Simulation summary

rev-vdW-DF2 gives cobalt(III) chloride (#148) a calculated band gap of 1.04 eV.